DFT results

r2SCAN gives HgPd2S3 (P-3m1) a volumetric mass density of 7.40 g/cm^3, an E_compound − E_competing phases of 31 meV/atom, a cohesive energy of 3.28 eV atom⁻¹ and a N(EF) of 0.13 per eV per atom. r2SCAN predicts that Ra2ScNbO6 (P4mm, #99) has a theoretical smallest valence-to-conduction band separation at the same k-point of 2.98 eV. r2SCAN+U predicts that ZnNi2O4 (Imma, #74) has a ΔHf of -1.16 eV atom⁻¹. r2SCAN gives Re2OsAl4Si2 (P4/mmm, #123) a ΔHf of -0.54 eV atom⁻¹. r2SCAN predicts that W2RuB (Cmcm, #63) has a modulus of elasticity in shear of 138.6 GPa and an elastic modulus (E) of 365 GPa. r2SCAN+rVV10 predicts that Ni3TaSe4 (P-43m) has a largest site-resolved magnetic moment of 0.80 μB, a μ_0M_s of 0.21 T, a Fermi-level spin polarization magnitude of 81 % and an energy by which FM order is favored over the best competing order of 23.2 meV per magnetic atom. PBE predicts that Na2LiAs (P63/mmc, #194) has a magnetic moment of 0.00 μB/atom. r2SCAN predicts that Pb3WO6 (P1) has a ΔHf of -1.72 eV atom⁻¹. r2SCAN gives MnCuGe (F-43m, #216) a largest site-resolved magnetic moment of 3.92 μB, a μ_0M_s of 1.00 T, a Fermi-level spin polarization magnitude of 57 % and an energy by which FM order is favored over the best competing order of 132.1 meV per magnetic atom. PBEsol gives CdNbBr6 (P312) a bandwidth W of the frontier d manifold of 0.66 eV, a maximum hopping amplitude t_max of the frontier d bands of 0.106 eV and a variation in orbital energy among the frontier d orbitals of 0.02 eV. r2SCAN gives Cs2K3NaP2 (P-6m2, #187) a ΔHf of -0.32 eV atom⁻¹. r2SCAN predicts that Zr3Cd (I4/mmm, #139) has a volumetric mass density of 7.24 g/cm^3, a cohesive energy of 4.61 eV atom⁻¹ and a N(EF) of 0.63 per eV per atom. HSE06 predicts that Sr4AuN2Cl (P2/m, #10) has a theoretical smallest valence-to-conduction band separation at the same k-point of 1.65 eV. PBE predicts that Tl3VSe4 (I-43m, #217) has a volumetric mass density of 6.58 g/cm^3, an E_compound − E_competing phases of -72 meV/atom and a cohesive energy of 3.29 eV atom⁻¹. r2SCAN+rVV10 predicts that NaYCu2O4 (P4/mmm, #123) has a bulk modulus B of 118 GPa. r2SCAN0 gives sodium hexafluorophosphate (Ia-3, #206) a ΔHf of -3.05 eV atom⁻¹. r2SCAN+rVV10 predicts that RbTlCl4 (I41/a, #88) has a mean atomic volume of 31.8 A^3/atom. r2SCAN+U+rVV10 gives MnTcI6 (R3, #146) a magnetic moment of 0.00 μB/atom. r2SCAN predicts that ordered Zr0.5Ti0.5Cr2 (P63mc, #186) has a largest site-resolved magnetic moment of 0.94 μB, a μ_0M_s of 0.00 T, a Fermi-level spin polarization magnitude of 0.0 % and an energy by which FM order is favored over the best competing order of -3 meV per magnetic atom. derived from G0W0@HSE06 predicts that Rb3Sn2HO3 (P-3m1) (start: HSE06) has a ΔEg (G₀W₀ − HSE06) of 1.19 eV. the RPA on formation and cohesion (on PBEsol's orbitals) gives Y2BiAs (R-3m, #166) (remark: from grey As) a ΔEf^RPA of -1.39 eV atom⁻¹. r2SCAN+rVV10 gives RbAgAc2Se4 (R-3m) a magnetic moment of 0.00 μB/atom. r2SCAN gives Sr3V2H2O5 (Immm, #71) a theoretical smallest valence-to-conduction band separation at the same k-point of 0.81 eV. r2SCAN predicts that D024 HfPt3 (P63/mmc) has a modulus of elasticity in shear of 113.5 GPa and an elastic modulus (E) of 296 GPa.